monoclinic Y₄C₂I₅ (space group C2/m, monoclinic) / r2SCAN+rVV10 / average volume per atom: 28.4 Å³/atom
tetragonal LaZn₂Sn₂ (space group I4/mmm, tetragonal) / PBEsol / ΔHf: -0.42 eV per atom
trigonal BiAl₂Te₂ (space group P3̄m1, trigonal), temperature: 300 / r2SCAN+D4 / maximum over directions of the lattice thermal conductivity (LTC) at 300 K using r²SCAN with a dispersion correction: 6.2 W/(m·K) / lowest principal lattice thermal conductivity at 300 K from the phonon Boltzmann equation with r2SCAN force constants: 0.25 W/(m·K) / ratio of the largest to the smallest principal lattice thermal conductivity at 300 K in r2SCAN with van der Waals interactions: 24.8 / isotopically pure average lattice thermal conductivity at 300 K (r2SCAN, BTE): 4.46 W/(m·K) / mean phonon Γ/ω at 300 K (r2SCAN BTE): 1.1 % / phonon mean free path at 50% cumulative lattice thermal conductivity at 300 K (BTE, r2SCAN): 27.2 nm
MgO (space group Pm-3m) / HSE06 / magnetic moment: 0.00 μB/atom